ordered W$_{0.25}$Mo$_{0.75}$Se$_{0.75}$Te$_{1.25}$ (P3m1), Br atom occupying a Se lattice site (site 2 of 3), site fraction 1/9
functional: rev-vdW-DF2
substitution energy: 0.77 eV

Rb$_2$CuAuCl$_6$(100) slab (I4/mmm), film thickness 3.5 Å
functional: HSE06
surface energy γ: 0.09 J/m^2

MgPd$_7$Te$_2$ (I4/mmm), neutral native Pd interstitial, simulation box of 30 atoms
functional: r²SCAN
density of states N(E) averaged over approximately E$_F$ ± 0.4 eV: 0.454 states/eV per atom

MgAg$_2$GeS$_4$(100) slab (I-4), film thickness 8.5 Å
functional: vdW-DF3-opt2
conduction band minimum below the vacuum level: 4.84 eV